## CuBC4N4 [P-43m], Cl substituting for C, 1 in 16
DFT (PBEsol) results
total spin moment ms of the cell: 1 μ_B
maximum atom-resolved spin moment: 0.495 μ_B